Calculated properties

Formula	Space group	System	measured	Method	Result
Mg2Zr3O8	P63mc	neutral Mg-on-Zr antisite, 26-atom cell	-	r²SCAN	mean outward shift of the defect site's first shell of neighbours 0.017 Å; largest shift of a host atom 0.286 Å
Nb	Im-3m	(110) surface, 18.7 Å film	Nb (Im-3m): mean surface energy 2.1 J/m² (high temperature, near melting point)	GGA-PBE	surface energy 2.07 J/m²